Calculated properties

tetragonal Ni₂B(110) on a hexagonal NbB₂(0001) substrate, lattice match 2 by r2SCAN+rVV10 → work of separation 5.08 J/m², shortest distance across 2.38 Å, contact potential 0.272 eV
Pnma TiB(101) on Pa-3 SrN2O6(100) by r2SCAN+rVV10 (remark: this method failed a lab check: work of separation) → work of separation 6.31 J/m²